formula, system, method, remark, absolute height of the 1st of 3 peaks in the oxygen K-edge absorption spectrum [Mb], oxygen K-edge photoabsorption cross section at peak 2 of 3 [Mb], maximum cross-section of the 3rd of 3 peaks in the O K-edge absorption spectrum [Mb]
a-InGaZnO4 at a low density of 4.75 g/cm³, "O atom (neighbours Zn at 1.84 Å (which has 3 O), Zn at 1.90 Å (4 O), In at 2.07 Å (6 O)), pristine, quenched model 3, 1 eV broadening, energies calibrated against the measured ZnO peak", LAK with a full core hole on r2SCAN geometries, not checked against measurements; a learned potential made the glass, 1.15, 0.66, 0.58